Calculated properties

the second intermediate in the aqueous cleavage of the B-F bond of [B(OH)3-F]⁻ by water (helped by HF), 3 further explicit waters, etchant at 1 mol/L, dissociative path; at this point: with the bond broken and nothing in its place | ωB97M-V/SMD//B3LYP-D4 | intrinsic atomic orbital charge on the central B 0.96 e | intrinsic atomic orbital charge on the leaving F -0.59 e
the intermediate in the aqueous cleavage of the B-F bond of [B(OH)3-F]⁻ by acid hydrolysis with H3O⁺, 3 further explicit waters, etchant at 1 mol/L, dissociative path; at this point: with the bond broken and nothing in its place | ωB97M-V/SMD//B3LYP-D4 | intrinsic atomic orbital charge on the central B 0.97 e | intrinsic atomic orbital charge on the leaving F -0.59 e
the intermediate in the aqueous cleavage of the B-O bond of [B(OH)2F-OSiH3]⁻ (a cluster model of borosilicate glass) by acid hydrolysis with H3O⁺, 3 further explicit waters, etchant at 1 mol/L, dissociative path; at this point: with the bond broken and nothing in its place | ωB97M-V/SMD//B3LYP-D4 | intrinsic atomic orbital charge on the central B 1.04 e | intrinsic atomic orbital charge on the leaving O -0.91 e